Calculated properties

B1WC predicts that stannite-type CdCu$_2$GeTe$_4$ has a computed bandgap of 0.67 eV. B3LYP gives SnO2 (P42/mnm) (on the lattice of TiO2) a computed bandgap of 4.99 eV. In the lab, SnO2 (P42/mnm) shows a band gap of 3.5 eV (n-type electrode). PBEsol predicts that rhombohedral Bi$_2$LiNbO$_6$ (R3) (R3 ordered phase, 50% dissimilar pairs) has a computed bandgap of 2.53 eV. HSE06+D3(BJ) predicts that orthorhombic C$_2$H$_6$Se$_2$ (P2$_1$2$_1$2$_1$) has a computed bandgap of 4.50 eV. LAK gives gamma-AlTi (sheared by +1.5% between the [110] and [001] axes) a computed bandgap of 0.00 eV. When unstrained AlTi (phase not stated) is measured, the band gap is 0 eV (metallic, no gap). PBEsol predicts that tetragonal CuIn$_3$Mn$_2$ (P4/mmm) has a computed bandgap of 0.00 eV. r2SCAN predicts that monoclinic Ba$_2$SnTe$_3$ (C2/c) has a computed bandgap of 2.04 eV. HSE06 predicts that stannite CdCu$_2$S$_4$Sn (I-42m) (+1% [110] uniaxial strain) has a computed bandgap of 1.20 eV. Measurements on unstrained CdCu2S4Sn (stannite, I-42m) find a band gap of 1.24 eV (300 K, direct, average or recommended value). SCAN predicts that hexagonal Al$_2$B$_6$Cd (P6/mmm) has a computed bandgap of 0.00 eV. LDA predicts that orthorhombic SSe$_3$Zn$_4$ (Amm2) (-1.5% [010] uniaxial strain) has a computed bandgap of 1.15 eV. PBE0 gives γ-MgH2 (Pbcn) (+1.6% uniaxial strain along [010], other dimensions held) a computed bandgap of 5.54 eV. HISS predicts that monoclinic Co$_{16}$FeRu (C2/m) has a computed bandgap of 0.00 eV.